Computed values

Formula	Space group	Functional	Result
Cs5HI4	I4, No. 79	r²SCAN+rVV10	effective mass of conduction electrons within the a–b plane 0.98 mₑ; electron mass parallel to the c-axis 0.65 mₑ
Tl2Cu2TiTe4	C222	r²SCAN+rVV10	effective mass of electrons along the crystallographic b axis 0.43 mₑ; electron effective mass along the a axis 0.50 mₑ; electron mass parallel to the c-axis 1.4 mₑ
KCa2AcSe4	P2/m, No. 10	r²SCAN+rVV10	[101]-direction electron mass 0.32 mₑ; effective mass of electrons along the crystallographic b axis 0.34 mₑ; [10−1]-direction electron mass 3.3 mₑ
Ba2NBr	R3m	r²SCAN+rVV10	effective mass of conduction electrons within the a–b plane 0.65 mₑ; electron mass parallel to the c-axis 0.88 mₑ
Na2Cd2OsO6	C2/m	r2SCAN meta-GGA	effective mass of electrons along the crystallographic b axis 0.43 mₑ; electron effective mass at 3° from the a axis 0.63 mₑ; me* at 3° from the ab-plane normal 8.5 mₑ
C4H10N10O8P2Zn3	C2/c, No. 15	r²SCAN+rVV10	electron effective mass along a direction 16° from [001] 0.67 mₑ; effective mass of electrons along the crystallographic b axis 0.89 mₑ; me* at 16° from the (100) plane normal 0.94 mₑ
CsTlHgBr6	P312, No. 149	r²SCAN+rVV10	effective mass of conduction electrons within the a–b plane 1.1 mₑ; electron mass parallel to the c-axis 1.0 mₑ
Li4Pa3Se8	R-3m, No. 166	r²SCAN+rVV10	effective mass of conduction electrons within the a–b plane 35 mₑ
MnAlF5	C2/c, No. 15	r²SCAN+U	me* at 2° from the (100) plane normal 0.64 mₑ; electron effective mass perpendicular to that direction 0.57 mₑ
K2MoCl6	C2/m	r²SCAN+U+rVV10	electron effective mass at 16° from the a axis 3.5 mₑ; effective mass of electrons along the crystallographic b axis 6.8 mₑ; me* at 16° from the ab-plane normal 7.8 mₑ
RbBeP	C2/m, No. 12	r²SCAN+rVV10	effective mass of electrons along the crystallographic b axis 0.44 mₑ; effective mass mn* for electrons 10° away from [101] 0.91 mₑ; electron effective mass along a direction 22° from [001] 5.1 mₑ
YAg3S3	R-3	r2SCAN meta-GGA	effective mass of conduction electrons within the a–b plane 0.65 mₑ; electron mass parallel to the c-axis 0.22 mₑ
C2H14F4N2O2V	P-1	r²SCAN+U+rVV10	effective mass mn* for electrons 7° away from [1−10] 17 mₑ
YRhO3	Cmcm, No. 63	r2SCAN meta-GGA	electron effective mass along the a axis 1.0 mₑ; effective mass of electrons along the crystallographic b axis 1.2 mₑ; electron mass parallel to the c-axis 8.6 mₑ
Mg2Nb2MoO8	C2/c, No. 15	r²SCAN+U	electron effective mass along the a axis 5.6 mₑ; effective mass of electrons along the crystallographic b axis 5.9 mₑ; electron effective mass perpendicular to the ab plane 8.1 mₑ
Nd4V5Si4O22	P-1, No. 2	r²SCAN+U	electron effective mass at 2° from the a axis 0.54 mₑ; effective mass of electrons (11° from the normal to the a–c plane) 11 mₑ
RbBaPaS4	I4mm, No. 107	r²SCAN+rVV10	effective mass of conduction electrons within the a–b plane 1.8 mₑ
Cs4Zn2PbSn	Amm2, No. 38	r2SCAN meta-GGA	effective mass of electrons along the crystallographic b axis 0.49 mₑ; electron mass parallel to the c-axis 0.60 mₑ; electron effective mass along the a axis 1.2 mₑ
La2Cl5	P21/m	r²SCAN+rVV10	effective mass of electrons along the crystallographic b axis 2.3 mₑ
Na2BiInO4	P2/m, No. 10	r2SCAN meta-GGA	electron effective mass along the a axis 0.41 mₑ; effective mass of electrons along the crystallographic b axis 0.42 mₑ; electron effective mass perpendicular to the ab plane 6.0 mₑ
Nd2Cu2O5	Pbam	r2SCAN meta-GGA	electron mass parallel to the c-axis 1.1 mₑ; electron effective mass along the a axis 1.3 mₑ; effective mass of electrons along the crystallographic b axis 2.9 mₑ
BiI3-type iron trichloride	-	r²SCAN+U+rVV10	effective mass of conduction electrons within the a–b plane 7.9 mₑ
AgMoO2(PO4)	P2_1/c, No. 14	r2SCAN meta-GGA	electron effective mass at 2° from the a axis 3.8 mₑ; effective mass of electrons along the crystallographic b axis 14 mₑ; me* at 2° from the ab-plane normal 22 mₑ
TlCuCdS2	P2/c, No. 13	r²SCAN+rVV10	electron effective mass along a direction 9° from [001] 0.31 mₑ; effective mass of electrons along the crystallographic b axis 0.33 mₑ; me* at 9° from the (100) plane normal 0.99 mₑ